DFT results

Q: What does r²SCAN on HSE06 geometries give for the Ti–vacancy complex (Ti_In–v_In) in cubic indium oxide (charge -1, spin 1/2, on the In site with 6 O at a mean 2.18 Å and the In site with 6 O at a mean 2.19 Å, about C1 symmetry, nucleus: Ti with 6 O at 1.82 to 2.22 Å, part of the defect, 5.28 Å from the atom with the most spin) (remark: transition-metal guests' couplings missed their lab check; this charge is never the stable one; in a test radical the isotropic part was over 25% off the all-electron value)?
A: The isotropic ⁴⁷Ti hyperfine coupling a is 0.06 MHz and the axial ⁴⁷Ti hyperfine coupling b (A∥ = a + 2b) is -0.03 MHz.

Q: What does r2SCAN meta-GGA give for the 18 Ga atoms in a-In–Ga–Zn–O with cation ratio In:Ga:Zn = 2:1:1 (defect-free, melt-quenched sample 2) (remark: not checked against measurements; a learned potential made the glass)?
A: The standard deviation over atoms of the initial-state Ga 1s shift is 0.23 eV, the lowest initial-state Ga 1s binding-energy shift (relative to their mean) is -0.39 eV and the highest initial-state Ga 1s binding-energy shift (relative to their mean) is 0.35 eV.

Q: What does ωB97M-V//ωB97X-D3(BJ) give for the gas-phase dissociation InMe2(OAc)⁻ (rearranged) → InMe(OAc) + CH3⁻ (remark: not checked against measurements)?
A: The dissociation energy at 0 K is 2.98 eV.

Task: estimate the LC-ωPBE-D3(BJ)/SMD//B3LYP-D4 result for the aqueous cleavage of the Ge-O bond of GeF3-OSiH3 (a cluster model of SiGe's oxide) by OH⁻ (3 further explicit waters, etchant at 1 mol/L, associative path) (remark: this method missed its lab check).
Answer: Gibbs energy of the reactant complex relative to the separated reactants (25 °C) 42.0 kJ/mol, Gibbs energy of the first intermediate relative to the separated reactants (adduct, 25 °C) -111.6 kJ/mol, Gibbs energy of the second transition state relative to the separated reactants (Ge-O forms, 25 °C) -98.0 kJ/mol, Gibbs energy of the second intermediate relative to the separated reactants (adduct, 25 °C) -113.2 kJ/mol, Gibbs energy of the third transition state relative to the separated reactants (2 H transfers, 25 °C) -83.1 kJ/mol and Gibbs energy of the third intermediate relative to the separated reactants (adduct, 25 °C) -96.1 kJ/mol

Task: estimate the ωB97M-V//ωB97X-D3(BJ) result for gaseous Ta(tBu)F3 (name: (tert-butyl)trifluorotantalum) (remark: not checked against measurements).
Answer: adiabatic electron affinity 1.16 eV

Task: estimate the rev-vdW-DF2 result for Ru(acac)3 adsorbed on Ru/Si-terminated CsCl-type RuSi(110) (acac: acetylacetonate) (remark: this method missed its lab check on binding energies).
Answer: harmonic free energy of adsorption at 10 Pa (200 °C) 0.61 eV, harmonic free energy of adsorption at 10 Pa (300 °C) 1.00 eV and harmonic free energy of adsorption at 10 Pa (400 °C) 1.39 eV

Q: What does r²SCAN+rVV10 give for an F atom (in C5HF6O2; bonded to C; one of 6 alike) of reacted hexafluoroacetylacetone (enol) (split into C5HF6O2 (on Mo) and H (on O)) on (110) surface of molybdenum with a 2×1 superstructure of oxygen in threefold hollows at half-monolayer coverage (adsorbed at a surface density of 0.89 × 10¹⁴ per cm²) (remark: other products may be lower)?
A: The bond length F-C is 1.35 Å and the height above the adsorbate-free surface's top heavy atom is 1.9 Å.

Task: estimate the transition-state theory on ωB97M-V//r²SCAN+rVV10 result for tetrakis(ethylmethylamido)hafnium adsorbed on amorphous Si3N4 with 4.3 NH2 and 4.3 NH per nm² (2.33 nm² cell) (remark: not checked against measurements; one patch of a glass that a learned potential made; the slab has a lower form).
Answer: Arrhenius activation energy of molecular desorption (250 °C) 1.27 eV, log10 of the rate constant of molecular desorption in s⁻¹ (150 °C) 6.2, log10 of the rate constant of molecular desorption in s⁻¹ (250 °C) 9.1, log10 of the rate constant of molecular desorption in s⁻¹ (350 °C) 11.1 and log10 of the rate constant of molecular desorption in s⁻¹ (450 °C) 12.4

Q: What does r²SCAN-D4/SMD//B3LYP-D4 give for OH⁻-mediated Si–O bond scission in the SiO2 model cluster Si(OSiH3)2Cl-OSiH3 in water (with 3 extra explicit water molecules and 1 M etchant, via an associative route) (remark: this method missed its lab check)?
A: The Gibbs energy of the reactant complex relative to the separated reactants (25 °C) is 39.6 kJ/mol, the Gibbs energy of the first transition state relative to the separated reactants (Si-O forms and H transfer, 25 °C) is 58.3 kJ/mol, the Gibbs energy of the intermediate relative to the separated reactants (adduct, 25 °C) is -8.1 kJ/mol, the Gibbs energy of the second transition state relative to the separated reactants (Si-O breaks and H transfer, 25 °C) is 29.9 kJ/mol and the Gibbs energy of the product complex relative to the separated reactants (25 °C) is -23.2 kJ/mol.

Task: estimate the LAK on r²SCAN geometries result for an O atom (bonded to 1 Ga and 2 Zn; 2.84 Å from the defect) at interstitial H (charge -1; as H on metal; nearest metals Ga at 1.6 Å, In at 2.1 Å, In at 2.7 Å, Zn at 3.3 Å and In at 3.4 Å) in amorphous InGaZnO4 (a-InGaZnO4) (remark: such values missed their lab check; a learned potential made the glass; usually not the lowest form at this charge).
Answer: quadrupole coupling C_Q of ¹⁷O 4.93 MHz

Task: estimate the scalar-relativistic r²SCAN result for an isolated pair of neutral As and Rb atoms (lowest electronic state found).
Answer: energy of the next electron configuration found above the lowest (0.4 Å apart) 0.61 eV, energy of the next electron configuration found above the lowest (0.7 Å apart) 0.24 eV, energy of the next electron configuration found above the lowest (0.8 Å apart) 0.97 eV, energy of the next electron configuration found above the lowest (2.2 Å apart) 0.11 eV, energy of the next electron configuration found above the lowest (2.4 Å apart) 0.62 eV and energy of the next electron configuration found above the lowest (2.6 Å apart) 0.31 eV

Q: What does r²SCAN+rVV10 give for a freestanding (101)-oriented HfO2 thin film 8 cation layers thick, cut from the ferroelectric orthorhombic Pca2_1 phase (polar axis ∥ c, 1×2 cell (73 Å²), F⁻ added on the (+) face and O→F substitution on the (−) face, 1 each per cell) (remark: not checked against measurements)?
A: The effective coordination number in cation layer 7 (counted from the polarization's positive face) is 6.4 and the effective coordination number in cation layer 8 (counted from the polarization's positive face) is 5.2.

Q: What does r²SCAN+rVV10 give for a B atom (in BCl2; bonded to 2 Cl, and to O of the surface) of the adsorbed product of the step O-H* + BCl3 → O-BCl2* + HCl on (OH + H)/Ge(100)-(2×1) (one pair per dimer, all OH on one side of the row) (adsorbed at a surface density of 0.78 × 10¹⁴ per cm²) (remark: the product may have lower forms)?
A: The bond length B-Cl is 1.77 Å, the bond length B-O (to the surface) is 1.32 Å and the height above the adsorbate-free surface's top heavy atom is 0.7 Å.

Task: estimate the r²SCAN on HSE06 geometries result for a substitutional P impurity at the Si site in HfSiO4 (hafnium silicate) in I41/amd, no. 141 (charge -2, spin 1/2, about C1 symmetry, nucleus: O with 1 Si at 1.67 Å and 2 Hf at 2.10 to 2.12 Å, 2.72 Å from the atom with the most spin) (remark: this charge is never the stable one; in a test radical the isotropic part was over 25% off the all-electron value).
Answer: isotropic ¹⁷O hyperfine coupling a -17.1 MHz and axial ¹⁷O hyperfine coupling b (A∥ = a + 2b) -1.87 MHz

Q: What does r²SCAN+rVV10 give for the etch step HCl(g) → Cl (on 1 Ti) + H (on 1 C) (HCl breaking its H-Cl bond) on TiC (100) surface, no adsorbates (1.21 nm² slab cell) (remark: not checked against measurements; no saddle was found)?
A: The activation barrier (from the start of the path) is 0.00 eV.

Q: What does PBE0-D3(BJ)//ωB97X-D3(BJ) give for the reaction GaFCl2(g) + e⁻ → GaCl2⁺(g) + F⁻(g) + e⁻ (remark: not checked against measurements)?
A: The thermochemical threshold energy at 0 K is 9.95 eV.

Task: estimate the HSE06 ΔSCF on r²SCAN geometries result for an O atom (neighbours Ga at 1.82 Å (which has 4 O), Zn at 2.06 Å (4 O), Zn at 2.06 Å (4 O), In at 2.33 Å (5 O); 3.4 Å from the defect) at an O vacancy holding one H (charge +1; as H on metal; the missing O was bonded to 3 In; nearest metals In at 2.0 Å, In at 2.5 Å, Zn at 2.8 Å, In at 2.9 Å and In at 3.3 Å) in amorphous In-Ga-Zn oxide (In:Ga:Zn = 4:2:3) (remark: not checked against measurements; a learned potential made the glass; without the cell's charged background, about 0.2 eV higher per unit of positive charge).
Answer: core-level O 1s binding-energy shift (relative to its element's mean in the defect-free film) 0.74 eV

Task: estimate the PBE0-D3(BJ)//ωB97X-D3(BJ) result for the gas-phase dissociation i-C3F7CN → CF3CFCN + CF3 (parent molecule: heptafluoroisobutyronitrile) (remark: not checked against measurements).
Answer: bond dissociation energy at 0 K 3.12 eV

Task: estimate the rev-vdW-DF2 result for the reaction Al(Me-amd)(C2H5)2* → Al(C2H5)2* + Me-amd* on Al/Ni-terminated NiAl(110) (Me-amd: N,N'-dimethylacetamidinate).
Answer: Al-N distance in the transition state (breaking bond) 3.06 Å, magnitude of the transition state's imaginary frequency (rigid slab) 34 cm-1, net Bader charge on the adsorbate in the transition state -0.20 e and zero-point correction to the forward barrier -0.04 eV

Q: What does HSE06 on r²SCAN+rVV10 geometries give for polar orthorhombic Hf0.5Zr0.5O2 with Ce substituting for 6.25% of the cations (polar-phase (111) in-plane lattice, ε∥ = +2%, this phase in its lowest-energy epitaxial orientation, single quasirandom Hf15Zr15Ce2O64 supercell) (remark: not checked against measurements)?
A: The calculated band gap (counting any defect levels) is 3.90 eV.

Task: estimate the ωB97M-V//r²SCAN+rVV10 result for the reaction AsH3 → AsH2* + H* on amorphous Al2O3 with 7.2 OH per 100 Å² of surface (in-plane cell area 1.11 nm²) (remark: r2SCAN+rVV10 missed its lab check on barriers; one patch of a glass that a learned potential made; the slab has a lower form).
Answer: activation barrier (from the adsorbed state) 2.15 eV and transition-state energy (relative to the separated reactants) 1.74 eV

Task: estimate the PBEsol ΔSCF on r²SCAN+rVV10 geometries result for a C atom (bonded to 2 H, O and C; one of 3 alike) of gaseous triethoxyborane (B(OEt)3) (isolated molecule).
Answer: core-level C 1s binding energy (from the vacuum level, calibrated to one measured line) 292.01 eV and core-level C 1s binding-energy shift (relative to C bonded to 4 H in gaseous CH4) 1.17 eV

Q: What does r²SCAN+rVV10//rev-vdW-DF2 give for CoH(PF2)(PF3)(ads) → CoH(PF3)(ads) + PF2(ads) on mixed-terminated (Al/Co) CoAl(110) (remark: this method puts whole depositions too far uphill; a ligand is bound by another atom than usual; the energy of spin polarization is rev-vdW-DF2's; the program warned about an electronic state; the slab's lower magnetic state isn't used)?
A: The reaction energy (each species adsorbed separately) is 0.05 eV.

Q: What does r²SCAN + Boltzmann transport with a constant mean free path give for Au2Sc in I4/mmm, no. 139 (r2SCAN-optimized geometry) (remark: not checked against measurements)?
A: The transverse orbital magnetoresistance Δρ/ρ (averaged over three axes, with field times mean free path at 100 T nm) is 0.41 %, the transverse orbital magnetoresistance Δρ/ρ (averaged over three axes, with field times mean free path at 1000 T nm) is 18 %, the longitudinal orbital magnetoresistance Δρ/ρ (averaged over three axes, with field times mean free path at 100 T nm) is 0.23 % and the longitudinal orbital magnetoresistance Δρ/ρ (averaged over three axes, with field times mean free path at 1000 T nm) is 9.6 %.